Calculated properties

* Mg4AlSn (P4/mmm): hybrid DFT (HSE06) calculated bandgap energy 0.00 eV
* Mg2Sc3Cu (P4/mmm): SevenNet-l3i5 (machine-learned potential) second-order elastic constant C44 30.89 GPa, Hill-averaged Poisson ratio 0.341, isotropic aggregate VP 4.945 km/s, vt (polycrystal) 2.428 km/s, elastic Debye temperature θD 292.7 K
* (110)-oriented Pd8Si2P surface (C2/m), slab thickness = 11.6 Å: BLYP work function 4.13 eV
* (10-10)-oriented Zr3Ir2RhGa3 surface (P-62m), slab thickness = 18.6 Å: r²SCAN+SOC (remark: doubtful) D(E) averaged from about 0.2 eV below to about 0.2 eV above EF 0.559 states/eV per atom